Computed values

With r2SCAN+rVV10, we obtain for Mg substituting for Al at the coincidence interface of Al-terminated θ-CuAl2(001) with two sheets of graphene (most stable site, one solute atom per 1.08 nm², matched at 3:20 surface cells, rotated by 15°, graphene strained by 3.5% and -0.4%) (remark: an idealized interface, with no sites tried inside the graphene) a r_min(Mg–Cu) measured from the solute of 2.65 Å, a r_min(Mg–Al) measured from the solute of 2.82 Å, a r_min(Mg–C) measured from the solute of 3.10 Å, a Mg solute charge from Bader analysis of 1.51 e and a Voronoi volume of the Mg solute of 21.6 Å3.